Formula	Space group	Case	Functional	Remark	Result
Mn3Fe5Co	Imm2	-	DFT (PBEsol)	-	ΔH_f 0.07 eV/atom
Cu3Au-type MnPt3	-	niobium dopant on a manganese site, on 1 of 8 sublattice sites	hybrid DFT (HSE06)	doubtful	DOS near E_F (about ±0.4 eV) 0.463 states/eV per atom
Pb4SnS3Se2	Imm2	germanium dopant on a lead site (site 4 of 4), on 1 of 12 sublattice sites	PET-OMat-S (machine-learned potential)	-	substitutional energy 0.84 eV
SrCaIrRh3	R3m	-	PET-OMAD-S (machine-learned potential)	-	mean atomic volume 17.9 Å³/atom